First-principles data

Within r2SCAN, with independent particles, MnAl3 in I4/mmm, #139 (gap: HSE06, wavelength: 365, period: 100, width: 30, height: 150) is found to have a film refractive index at 365 nm of 3.35 and an extinction coefficient k of the film at 365 nm of 3.24.